crystal  symmetry  system  method  remark  result
ordered Mg<sub>0.5</sub>Zn<sub>0.5</sub>S<sub>0.875</sub>Se<sub>0.125</sub>  P3m1  -  r2SCAN-L  doubtful: it includes the strain energy of another functional's geometry  formation energy -1.23 eV per atom
TlSnGaF<sub>6</sub>  P3  -  PET-MAD-S 1.6 (machine-learned potential)  without LO-TO splitting  highest zone-center phonon 542 cm⁻¹
ordered RhNiAs<sub>0.5</sub>P<sub>0.5</sub>  P4mm  -  PET-OMat-S (machine-learned potential)  without LO-TO splitting  highest zone-center phonon 439 cm⁻¹
YV<sub>2</sub>Ga<sub>2</sub>  I4/mmm  20 GPa  GAM  -  density of states within about 0.2 eV of the Fermi level 0.722 states/eV per atom